[PBEsol] tetragonal Sr₂LaMn₂O₇ [I4mm], neutral lanthanum vacancy (V_La), periodic cell with 48 atoms: spin polarisation near the Fermi level = 89.54 %, total magnetic moment per cell = 25 μB, largest local magnetic moment (spin contribution) = 2.615 μB